Calculated properties

| crystal | space group | theory | result |
|---|---|---|---|
| Fe4Mg3MnMo4O16 | C2/m, #12 | r2SCAN+U | D_calc 5.20 g/cm^3; decomposition energy (negative if stable) 8 meV/atom |
| Br2ILa | P21/m, #11 | r2SCAN+rVV10 | D_calc 5.31 g/cm^3; E_coh 4.29 eV atom⁻¹ |